amorphous ternary oxide containing indium and gallium in a mole ratio of 1 to 2, Ga atom (bonded to 4 O; 3.70 Å from the defect) at an O vacancy holding one H (charge +1; as H on metal; the missing O was bonded to 1 In and 2 Ga; nearest metals Ga at 1.9 Å, Ga at 2.0 Å, In at 2.3 Å, In at 3.3 Å and Ga at 3.5 Å)
functional: r2SCAN
remark: such values missed their lab check; a learned potential made the glass
nuclear quadrupole coupling constant C_Q of ⁷¹Ga: -13.9 MHz
quadrupole asymmetry parameter η: 0.56

zinc-blende SiGe in F-43m, P on Ge's site next to interstitial O, an ordered alloy, charge +1, atom: P with 4 Si at 2.29 to 2.37 Å and 1 O at 2.80 Å, part of the defect
functional: PBEsol ΔSCF on r2SCAN geometries
remark: such values missed their lab check, which had only other elements; one k-point can split like atoms by about 0.3 eV
P 2p core-level binding energy shift relative to substitutional P on the Ge site in charge state +1: -0.20 eV

Au substituting for Si at the Σ19 (331)[1-10] symmetric tilt grain boundary in diamond-cubic Si, charge 0, one solute atom per 0.97 nm²
functional: HSE06
remark: not checked against measurements
min E_seg vs. substitutional solute in bulk Si (E_seg < 0: segregation favored): -0.68 eV

aluminum and germanium co-doped monoclinic ZrO2 (P21/c) on 12.5% and 6.25% of cation sites respectively, with 3.12% of O sites vacant for charge compensation, 0 GPa, Zr26Al4Ge2O62 quasirandom supercell, single configuration
functional: LDA
remark: not checked against measurements
average high-frequency dielectric constant ε∞: 4.98

dissociative ionization of gaseous HfCl4(CO) to HfCl4⁺ + CO + 2e⁻ by electron impact
functional: r2SCAN-D4//ωB97X-D3(BJ)
remark: not checked against measurements
thermochemical threshold at 0 K: 11.48 eV

amorphous Si44N62H26 (a model of SiN:H at 20 at.% H concentration), reaction Si-H + NH3 → Si-NH2 + H2 of one molecule with one Si-H bond, for a single 1.48 Å bond judged typical, the attacked silicon binding hydrogen at 1.48 Å and three nitrogen atoms at 1.71, 1.75 and 1.75 Å, the leaving hydrogen binding 1 Si
functional: PBE0-D3(BJ) on r2SCAN+rVV10 geometries
remark: barely checked against measurements; the glass is a bond-switching model; probably about 0.2 eV too low, to judge by coupled cluster on molecules; the highest of 2 saddles
reaction barrier measured from the free molecule and the empty glass: 1.77 eV
activation energy Ea from the lowest-energy pre-reaction state at the bond: 1.96 eV

h-BN-like Al0.75Sc0.25N with 2.08% Lu substitution on the cation sublattice, layers constrained to be planar, 0 GPa, Al35Sc12LuN48 quasirandom supercell, single configuration
functional: r2SCAN+rVV10
remark: not checked against measurements
total energy relative to the wurtzite structure: 113.0 meV per formula unit

wurtzite ZnO with Sr on 4.17% of the cation sites, stress-free, one quasi-random Zn46Sr2O48 cell, uniform polarization reversal through the layered hexagonal structure
functional: LDA
remark: not checked against measurements
polarisation switching barrier: 129.3 meV per formula unit
ΔE between final and initial polarization states, E_final − E_initial, with dopants kept on their original sites: 0.0 meV per formula unit
Ps along c (ΔP/2): 85.9 μC/cm²

bare amorphous Al2O3, surface Al atom (bonded to 4 O, and to F of the adsorbate; 2.4 Å below the adsorbate-free surface's top heavy atom) beside intact adsorbed HF, coverage 0.90 per nm²
functional: r2SCAN ΔSCF on r2SCAN+rVV10 geometries
remark: its lab check passed, but had no case like this; one small patch, and a learned potential made the glass; its calibration, in a metal, may not carry over; at best metastable, as a reacted form is lower
Al 2p3/2 core-level binding energy (CLBE, from the surface's pre-adsorption vacuum level, aligned to one measured peak): 80.59 eV

amorphous In-Zn oxide (In:Zn = 1:1), In atom (bonded to 6 O; 3.91 Å from the defect) at an O vacancy holding two H (charge 0; as two H on metals; the missing O was bonded to 4 In; nearest metals In at 2.1 Å, In at 2.2 Å, In at 2.2 Å, In at 2.3 Å and Zn at 3.5 Å)
functional: r2SCAN
remark: not checked against measurements; a learned potential made the glass; with the core hole its sign may differ
In 1s binding energy shift in the initial-state approximation, relative to the In mean in the pristine film: 0.36 eV
initial-state In 1s core-level binding energy shift relative to the same atom in the defect-free structure: 0.06 eV

one fluorine atom introduced into the amorphous Ti42Si8N50 structure, mean of the model structures
functional: r2SCAN on a learned potential's geometries
remark: a learned potential made the glass; too high, as those sites weren't relaxed in DFT
median energy of its other sites above the most stable: 2.12 eV

Lu3Cu4Ge4 in Immm, r2SCAN structure, axes a < b < c
functional: r2SCAN
ballistic-limit conductance per cross-sectional area, current crossing the (111) plane: 0.290 ×10¹⁵ S/m²

beta-silicon carbide, Co_Si defect, defect charge +1, conc. 1E20 cm-3, temp. 300 K, relaxation-time approx., w/o free-carrier scattering
functional: PBEsol (partly with r2SCAN force constants) + T-matrix and Boltzmann transport
remark: the same calculation in r2SCAN missed its lab check on dopants that give free carriers; the defect's scattering is probably a little low; may not be converged in the phonon mesh; from a small supercell, whose images affect the defect strongly
vibrational frequency below which modes carry 50% of the phonon heat flux: 3.2 THz
phonon mean free path at 50% cumulative thermal conductivity: 980 nm

oxygen vacancy (V_O) in the vicinity of the Al2O3/Ge(001) interface, 0.4 Å into the amorphous Al2O3 from interface 1, the upper (001) face of Ge against Al2O3, total charge +1, reaction: H in the O vacancy → the vacancy + H on a nearby anion
functional: r2SCAN
remark: one path at one site in one model; an end point may not be fully relaxed; may include a change elsewhere in the stack; not checked against measurements
ΔE‡ (forward): 2.08 eV

Σ13 (31-40) twin boundary in WC-type TaN
functional: r2SCAN
remark: a lower structure may exist
minimum N–N separation: 2.59 Å
minimum N-Ta distance: 2.00 Å
minimum Ta–Ta separation: 2.83 Å

a-HfO2/a-SiO2 stack, model's 48 O atoms bonded to three Hf in the amorphous HfO2 in a stack
functional: PBEsol on HSE06 geometries
remark: atoms' shifts narrowly missed their lab check; one small model of the interface
average initial-state oxygen 1s core-level binding energy shift with respect to the mean line position within the amorphous HfO2: -0.04 eV
minimum initial-state ΔBE(O 1s) vs. mean line in the a-HfO2 interior: -0.46 eV
highest initial-state O 1s binding energy shift with respect to the average inside the a-HfO2: 0.42 eV